Calculated properties

r²SCAN-D4//ωB97X-D3(BJ) predicts that the gas-phase dissociative ionization e⁻ + SnMe3(acac) → SnMe2(acac) + CH3⁺ + 2 e⁻ (acac: acetylacetonato) (remark: not checked against measurements) has a thermochemical threshold at 0 K of 12.66 eV.
r²SCAN+rVV10 gives lutetium-doped ZrO2, antipolar orthorhombic phase (Pbca), 18.8% of cation sites doped, 4.69% of oxygen sites vacant as compensation (σ = 0, single SQS configuration, Zr26Lu6O61) (remark: a more distorted form of the stress-free antipolar phase is lower) a volume per cation site of 34.27 Å3.
LC-ωPBE-D3(BJ)/SMD//B3LYP-D4 gives the aqueous cleavage of the Hf-N bond of Hf(NH2)3-NHHf(NH2)3 (a cluster model of a nitrogen-rich nitride of Hf) by OH⁻ (3 further explicit waters, etchant at 1 mol/L, hydrolysis) (remark: this method missed its lab check; includes the metal's uptake of water; the metal may hold too few waters; forms with a further bridge, which can be much lower, were left out) a Gibbs free energy of association of the separated reactants into the reactant complex at 25 °C of -275.9 kJ mol⁻¹, a Gibbs energy of activation Δ‡G from separated reactants (hafnium–nitrogen bond cleavage, T = 25 °C) of -221.4 kJ mol⁻¹ and a relative free energy of the product complex (PC) at 25 °C, with the sum of the isolated reactants set to zero of -298.8 kJ mol⁻¹.
LAK on r²SCAN geometries predicts that an O atom (neighbours Ga at 1.92 Å (which has 4 O), Ga at 1.97 Å (4 O), In at 2.26 Å (4 O); 2.54 Å from the defect) at an O vacancy (charge +1; the missing O was bonded to 3 In and 1 Ga; nearest metals In at 1.9 Å, In at 2.1 Å, Ga at 2.4 Å, In at 2.6 Å and In at 3.8 Å) in non-crystalline In-Ga oxide of metal composition In:Ga = 1:1 (remark: not checked against measurements; a learned potential made the glass; this form is never the stable one in HSE06) has a ¹⁷O a_iso of -54.4 MHz, an oxygen-17 principal hyperfine parameter A of smallest magnitude of -44.4 MHz, an intermediate-magnitude principal value of the ¹⁷O hyperfine tensor of -44.7 MHz and an oxygen-17 principal hyperfine parameter A of largest magnitude of -74.2 MHz.
ωB97X-D3(BJ) gives the product complex (PC) for the ligand exchange SiH2Cl2(g) + Al(CH3)3(g) → SiHCl2CH3(g) + AlH(CH3)2(g) (total electron spin 0) a d(Al–H) for the bond formed by the reaction of 1.61 Å and an Al-H Mayer bond order (bond formed by the reaction) of 0.87.
PBEsol ΔSCF on r²SCAN+rVV10 geometries gives a Ge atom (in F3Ge; bonded to 3 F, and to Cu of the surface) of reacted GeF4 (split into F3Ge (on Cu) and F (on Cu)) on pristine copper (111) substrate (areal coverage of 1.14 per square nanometer) (remark: its lab check passed, but had no case like this; a 3p hole stands in for the 3d one; other products may be lower) a Ge 3d5/2 binding energy (referenced to the Fermi level, calibrated to one measured line) of 30.39 eV.
r²SCAN + Boltzmann transport with a constant relaxation time predicts that Nb3Bi (space group Pm-3n) (r2SCAN structure) (remark: this method missed its lab check on Hall coefficients for a constant mean free path; the mean Hall coefficient's sign depends on the scattering that is assumed) has a low-field ordinary Hall constant at 295 K (positive if hole-like) of -1.20 ×10⁻¹⁰ m³/C.
PBE0-D3(BJ)//ωB97X-D3(BJ) gives the gas-phase dissociative electron attachment e⁻ + InMe2(NSi2H6) → InMe(NSi2H6) + CH3⁻ (remark: not checked against measurements) a thermochemical threshold at 0 K of 2.68 eV.
transition-state theory with Eckart tunneling on r²SCAN-D4//ωB97X-D3(BJ) gives the gas-phase reaction AlF3 + H2O2 → Al(OOH)F2 + HF (remark: the same calculation in ωB97M-V missed its lab check on rates; overstated, as the saddle lies below the reactants; the pair may be trapped as a complex) a log₁₀ of the rate coefficient in cm³ molecule⁻¹ s⁻¹ at 100 °C in the high-pressure limit of -13.1, a log₁₀ of the rate coefficient in cm³ molecule⁻¹ s⁻¹ at 200 °C in the high-pressure limit of -12.8, a log₁₀ of the rate coefficient in cm³ molecule⁻¹ s⁻¹ at 300 °C in the high-pressure limit of -12.8 and a log₁₀ of the rate coefficient in cm³ molecule⁻¹ s⁻¹ at 400 °C in the high-pressure limit of -12.8.
scalar-relativistic r²SCAN predicts that a neutral In atom interacting with a neutral Tl atom in vacuum (classical trajectories on the repulsive branch of the lowest potential curve found, Tl impinging on stationary In, laboratory impact energy) (remark: not checked against measurements) has a nuclear stopping cross section at 278 eV of 752 eV Å², a nuclear stopping cross section at 834 eV of 1490 eV Å², a nuclear stopping cross section at 2780 eV of 2860 eV Å² and a nuclear stopping cross section at 8340 eV of 4820 eV Å².
transition-state theory on optB88-vdW//r²SCAN+rVV10 (no better than guessing on published processes) gives the initial uptake of MoO2Cl2 after the inhibitor butylphosphonic acid (100 Pa; a full layer wherever it stays) on uncovered Mo(110) compared with a SiOCH surrogate, methylated amorphous SiO2 carrying 2.8 Si-bound CH3 and 1.4 OH per nm² (P_prec = 10 Pa) (remark: r2SCAN+rVV10 missed its lab check on sticking probabilities; first steps on ideal surfaces, not a film's selectivity; one patch of a glass that a learned potential made; the slab may have a lower form; this approach missed its lab check on selectivity; uptake on SiOCH is rough) a log10(R_Mo(110)/R_SiOCH) for uptake at 250 °C of -26.4.
B2GP-PLYP-D3(BJ)//ωB97X-D3(BJ) gives the gas-phase bond fission of IrF3(NH2) yielding IrF2(NH2) + F (remark: not checked against measurements) a bond dissociation energy at 0 K of 3.43 eV.